{"formula": "amorphous SiO2 with 4.1 Si-CH3 per nm²", "case": "N atom (in a molecule with no bond to the surface; bonded to 2 C) of intact adsorbed imidazole, coverage 0.69 per nm²", "xc": "PBEsol ΔSCF on r²SCAN+rVV10 geometries", "remark": "not checked against measurements; one small patch, and a learned potential made the glass", "core-level N 1s binding-energy shift (relative to N bonded to 2 C in gaseous imidazole) [eV]": -1.36}
{"formula": "wurtzite GaN", "sg": "P63mc", "case": "Ge on Ga's site next to a vacancy of Ga, charge -2, atom: N with 3 Ga at 1.84 to 1.85 Å, 2.1 Å from the defect", "xc": "PBEsol ΔSCF on r²SCAN geometries", "remark": "such values missed their lab check", "core-level N 1s binding-energy shift (relative to the perfect crystal) [eV]": -2.10}
{"formula": "bare α-Al2O3(0001)", "case": "N atom (bonded to 3 H, and to Al of the surface) of intact adsorbed NH3, coverage 0.73 per nm²", "xc": "r²SCAN ΔSCF on r²SCAN+rVV10 geometries", "remark": "not checked against measurements", "core-level N 1s binding-energy shift (relative to N bonded to 3 H in gaseous NH3) [eV]": 1.84, "initial-state part of the N 1s shift (relative to N bonded to 3 H in gaseous NH3) [eV]": 2.97, "final-state (screening) part of the N 1s shift (relative to N bonded to 3 H in gaseous NH3) [eV]": -1.13}
{"formula": "HfO2(-111) (monoclinic, hydroxylated, 2.3 terminal OH nm⁻² + 2.3 bridging OH nm⁻²)", "case": "N atom (in C6H17HfN2; bonded to 2 C and Hf, and to Hf of the surface) of the adsorbed product of the step O-Hf(NEtMe)3* → O-HfH(NEtMe)2* + MeN=CHMe (earlier: Hf(NEtMe)4 binds at O-H and loses NEtMe as HNEtMe), adsorbed at an areal density of 0.76/nm²", "xc": "r²SCAN ΔSCF on r²SCAN+rVV10 geometries", "remark": "not checked against measurements; the product may have lower forms", "core-level N 1s binding-energy shift (relative to N bonded to 2 C and Hf in gaseous Hf(NEtMe)4) [eV]": 0.21, "initial-state part of the N 1s shift (relative to N bonded to 2 C and Hf in gaseous Hf(NEtMe)4) [eV]": 1.19, "final-state (screening) part of the N 1s shift (relative to N bonded to 2 C and Hf in gaseous Hf(NEtMe)4) [eV]": -0.98}
{"formula": "beta-Si3N4", "case": "C–vacancy defect pair (C_{Si}–V_{N}), charge +3, on the N site with 3 Si at 1.73 Å, atom: N with 1 C at 1.40 Å and 2 Si at 1.82 to 1.84 Å, 1.4 Å from the defect", "xc": "PBEsol ΔSCF on r²SCAN geometries", "remark": "such values missed their lab check", "core-level N 1s binding-energy shift (relative to the same site in the perfect crystal) [eV]": 2.54, "core-level N 1s binding-energy shift (relative to the mean over N's sites in the perfect crystal) [eV]": 2.63}
{"formula": "bare amorphous InGaZnO4 substrate", "case": "N atom (in C10H30N5Ta; bonded to 2 C and Ta, and to Ga of the surface; one of 2 alike) of reacted Ta(NMe2)5 (split into C8H24N4Ta (on Ga and O) and C2H6N (on Ga)), adsorbed at an areal density of 0.86/nm²", "xc": "PBEsol ΔSCF on r²SCAN+rVV10 geometries", "remark": "not checked against measurements; one small patch, and a learned potential made the glass; other products may be lower", "core-level N 1s binding-energy shift (relative to N bonded to 2 C and Ta in gaseous Ta(NMe2)5, the mean over its unlike such atoms) [eV]": 1.28}
{"formula": "bare Si(100) p(2×2) surface with tilted dimers", "case": "N atom (bonded to 2 C and Ti; one of 2 alike) of intact adsorbed Ti(NMe2)4, adsorbed at an areal density of 0.85/nm²", "xc": "r²SCAN ΔSCF on r²SCAN+rVV10 geometries", "remark": "not checked against measurements; partly dissociated, with a bond stretched by over 18%", "core-level N 1s binding-energy shift (relative to N bonded to 2 C and Ti in gaseous Ti(NMe2)4) [eV]": 0.27, "initial-state part of the N 1s shift (relative to N bonded to 2 C and Ti in gaseous Ti(NMe2)4) [eV]": 2.09, "final-state (screening) part of the N 1s shift (relative to N bonded to 2 C and Ti in gaseous Ti(NMe2)4) [eV]": -1.82}
{"formula": "(-111)-oriented monoclinic ZrO2 after surface hydroxylation (4.5 × 10¹⁴ OH/cm² in bridging sites)", "case": "N atom (in C6H4N3; bonded to N and C; accepting an H bond from O) of reacted benzotriazole (split into C6H4N3 (on Zr) and H (on O)), adsorbed at an areal density of 0.75/nm²", "xc": "HSE06 ΔSCF on r²SCAN+rVV10 geometries", "remark": "not checked against measurements; other products may be lower", "core-level N 1s binding-energy shift (relative to N bonded to N and C in gaseous benzotriazole) [eV]": -1.14}